Simulation summary

With r2SCAN+U+rVV10, we obtain for CsVF3 (P63/mmc) an E_form of -3.03 eV atom⁻¹.